DFT results

With RPBE ΔSCF on r2SCAN+rVV10 geometries, we obtain for a surface Pt atom (bonded to 9 Pt, and to Cl of the adsorbate; level with the adsorbate-free surface's top heavy atom; one of 4 alike) beside the adsorbed product of the step HfCl4 → HfCl3* + Cl* on bare Pt(111) surface (adsorption density 0.94 nm⁻²) (remark: its lab check passed, but had no case like this; the program warned about the relaxation's electronic state; the product may have lower forms) a Pt 4f7/2 BE (vs. EF, one-point calibration to experiment) of 70.92 eV and a Pt 4f7/2 core-level shift with respect to the substrate line of -0.14 eV.
Calculations on a Pt atom (in C8H13Pt; bonded to 4 C, and to 3 Ir of the surface) of the adsorbed product of the step Pt(MeCp)Me3 → Pt(MeCp)Me2* + Me* on bare Ir(111) surface (adsorption density 0.98 nm⁻²) with r2SCAN ΔSCF on r2SCAN+rVV10 geometries (remark: its lab check passed, but had no case like this; its calibration, in a metal, may not carry over; the product may have lower forms; less sure for a transition metal in a compound) yield a Pt 4f7/2 BE (vs. EF, one-point calibration to experiment) of 72.13 eV.
Calculations on a Pt atom (bonded to 4 P) of gaseous tetrakis(trifluorophosphine)platinum (Pt(PF3)4) (isolated molecule) with RPBE ΔSCF on r2SCAN+rVV10 geometries (remark: its lab check passed, but lacked some of these elements; its calibration, in a metal, may not carry over; less sure for a transition metal in a compound) yield an EB(Pt 4f7/2) (E_vac = 0, calibrated to one experimental line) of 80.21 eV.